Simulation summary

Q: What does N12 give for the (001) orthorhombic Ta6W5Ru surface in #71 (slab thickness = 6.8 Å) (remark: doubtful: it includes the strain energy of another functional's geometry)?
A: The surface energy σ is 3.48 J/m2.

Q: What does HSE06 give for the (100) orthorhombic K3F2Br surface in #71 (slab thickness = 8.5 Å)?
A: The surface energy σ is 0.27 J/m2.

Task: estimate the PBEsol result for the (001) surface of Ni4CuSe8 in F-43m (14.8 Å film).
Answer: surface energy σ 0.36 J/m2

Task: estimate the r2SCAN+rVV10 result for the (010) monoclinic Y3Sc7 surface in #12 (slab thickness = 9.4 Å).
Answer: surface energy σ 1.25 J/m2